Computed values

Compound, Symmetry, Case, Theory, Remark, Surface energy per unit area [J m⁻²]
YRh2As2, P4/nmm, "(100) surface, 4.2 Å film", AM05, doubtful: it includes the strain energy of another functional's geometry, 1.17
BaPbHgO2Br2(010) slab, Cm, 4.1 Å film, HISS+SOC, doubtful: it includes the strain energy of another functional's geometry, 0.23